DFT results

Sr<sub>4</sub>Mg<sub>3</sub> in No. 139
functional: r2SCAN
ΔE for the lowest-energy site swap of two unlike atoms: 0.41 eV

W<sub>3</sub>TeSe<sub>5</sub> in No. 189
functional: r2SCAN+rVV10
ΔE for the lowest-energy site swap of two unlike atoms: 8.01 eV

ThPdSn in No. 216, elements: metals
functional: r2SCAN
remark: another defect is cheaper
ΔE for the lowest-energy site swap of two unlike atoms: 4.03 eV

ZnWN<sub>2</sub> in No. 186, elements: metals
functional: r2SCAN
ΔE for the lowest-energy site swap of two unlike atoms: 6.21 eV

La<sub>2</sub>SiSb in No. 63, elements: metals
functional: r2SCAN
ΔE for the lowest-energy site swap of two unlike atoms: 0.14 eV

LiBaPdAlS<sub>4</sub> in No. 82, elements: metals
functional: HSE06
ΔE for the lowest-energy site swap of two unlike atoms: 0.39 eV

HfCoH2 in Cmcm, elements: metals
functional: r2SCAN
ΔE for the lowest-energy site swap of two unlike atoms: 3.72 eV

ordered MgTe<sub>0.2</sub>Se<sub>0.8</sub> in No. 160, elements: metals
functional: HSE06+D3
ΔE for the lowest-energy site swap of two unlike atoms: 7.44 eV

CsAgHfSe<sub>2</sub>S in No. 62
functional: r2SCAN+rVV10
remark: another defect is cheaper
ΔE for the lowest-energy site swap of two unlike atoms: 1.68 eV

La<sub>4</sub>CuSb<sub>4</sub> in No. 137, elements: metals
functional: r2SCAN
remark: another defect is cheaper
ΔE for the lowest-energy site swap of two unlike atoms: 5.06 eV

hexagonal Mg2Ni in P6222, elements: metals
functional: r2SCAN
ΔE for the lowest-energy site swap of two unlike atoms: 1.48 eV

CaPd<sub>2</sub>Sn in No. 194
functional: r2SCAN
ΔE for the lowest-energy site swap of two unlike atoms: 1.33 eV

CaGe in No. 14, elements: metals
functional: r2SCAN
ΔE for the lowest-energy site swap of two unlike atoms: 3.17 eV

Cs3Sc3Te2Se4 in P-3m1, elements: metals
functional: r2SCAN+rVV10
ΔE for the lowest-energy site swap of two unlike atoms: 3.56 eV

RuSbS in P21/c, elements: metals
functional: r2SCAN+rVV10
ΔE for the lowest-energy site swap of two unlike atoms: 5.28 eV

SrCuRhS<sub>3</sub> in No. 162, elements: metals
functional: r2SCAN
ΔE for the lowest-energy site swap of two unlike atoms: 1.69 eV

Sc2Te3 in R-3m, elements: metals
functional: r2SCAN
remark: another defect is cheaper
ΔE for the lowest-energy site swap of two unlike atoms: 5.75 eV

SrMg<sub>3</sub>Pt<sub>2</sub> in No. 191, elements: metals
functional: r2SCAN
ΔE for the lowest-energy site swap of two unlike atoms: 0.35 eV

L21 Mn<sub>2</sub>TiSi, elements: metals
functional: r2SCAN
ΔE for the lowest-energy site swap of two unlike atoms: 1.26 eV

Fe<sub>3</sub>Sb in No. 223, elements: metals
functional: r2SCAN
ΔE for the lowest-energy site swap of two unlike atoms: 1.73 eV

NaCa<sub>3</sub>TaO<sub>6</sub> in No. 167, elements: metals
functional: r2SCAN
ΔE for the lowest-energy site swap of two unlike atoms: 0.85 eV

EuAl in No. 59
functional: r2SCAN
ΔE for the lowest-energy site swap of two unlike atoms: 1.30 eV

CoGaAl<sub>2</sub> in No. 63
functional: r2SCAN
ΔE for the lowest-energy site swap of two unlike atoms: -0.15 eV

MoBe<sub>2</sub> in No. 227, elements: metals
functional: r2SCAN
ΔE for the lowest-energy site swap of two unlike atoms: 4.61 eV